Si₂CSn(100) surface (Fmm2, no. 42), 9.2-Å-thick slab by PET-OMat-S (machine-learned potential) → surface energy 0.9 J/m^2
Nb-Ru-Co compound Nb₄Ru₅Co (C2/m, no. 12), (110) face, 11.9-Å-thick slab by LDA (remark: doubtful: it includes the strain energy of another functional's geometry) → surface energy 3.2 J/m^2
Y-Au-Ga compound Y₃Au₂Ga (P4/mmm, no. 123), (110) face, 5.0-Å-thick slab by HISS (remark: doubtful: it includes the strain energy of another functional's geometry) → surface energy 1.1 J/m^2
ScMnSi (scandium manganese silicide) (P4/nmm, no. 129), (100) face, 9.4-Å-thick slab by HSE06 (remark: doubtful: it includes the strain energy of another functional's geometry) → surface energy 1.7 J/m^2
InSbSe₂(11-20) surface (R-3m, no. 166), 6.2-Å-thick slab by LDA (remark: doubtful: it includes the strain energy of another functional's geometry) → surface energy 0.6 J/m^2
VMo₄Ge₃ (vanadium molybdenum germanide) (I4/mcm, no. 140), (101) face, 4.3-Å-thick slab by r2SCAN → surface energy 1.7 J/m^2
Mg-Y-Ru compound MgY₆Ru₅ (Immm, no. 71), (001) face, 21.6-Å-thick slab by mBEEF (remark: doubtful: it includes the strain energy of another functional's geometry) → surface energy 1.6 J/m^2
CuInSTe(010) surface (Cc, no. 9), 12.4-Å-thick slab by PET-MAD-S 1.6 (machine-learned potential) → surface energy 0.4 J/m^2
Cd₃Zn₂S₃Te₂(100) surface (I-4m2, no. 119), 8.4-Å-thick slab by r2SCAN → surface energy 0.3 J/m^2
rutile VO2 (P42/mnm), (101) surface, 11.9 Å film by MACE-MPA-0 (machine-learned potential) → surface energy 0.9 J/m^2
Na₂TiTeO₆(11-20) surface (R-3, no. 148), 5.4-Å-thick slab by r²SCAN+D3(BJ)-ATM → surface energy 1.1 J/m^2
Ti-Rh-Ag compound Ti₄RhAg (P4/mmm, no. 123), (110) face, 4.2-Å-thick slab by SevenNet-0 (machine-learned potential) → surface energy 1.5 J/m^2
SnSi3C (Imm2), (010) surface, 3.8 Å film by PBEsol → surface energy 1.0 J/m^2
Ti₆N₂O(10-10) surface (P-31m, no. 162), 8.9-Å-thick slab by r2SCAN → surface energy 2.8 J/m^2
SrSnS₂F(100) surface (P4/nmm, no. 129), 3.9-Å-thick slab by r2SCAN → surface energy 0.5 J/m^2
CaZrP₂ (calcium zirconium phosphide) (R3m, no. 160), (11-20) face, 7.6-Å-thick slab by r²SCAN+SOC (remark: doubtful: it includes the strain energy of another functional's geometry) → surface energy 1.1 J/m^2